Calculated properties

aqueous-phase [Sc(C6H4O2)2(H2O)2]−, distorted octahedral, singlet, ligand bound by 4 phenolic O; ligand, in any protonation state: catecholate
functional: B3LYP-D4/C-PCM with no outer waters
shortest bond length from Sc to the ligand's phenolic O: 2.055 Å
longest bond length from Sc to the ligand's phenolic O: 2.092 Å
distance between scandium and the coordinated water oxygen: 2.261 Å